Simulation summary

When the (01-15) surface of Ag2TcCl6 [R-3] is calculated with r2SCAN+rVV10, the surface energy is 0.28 J m⁻².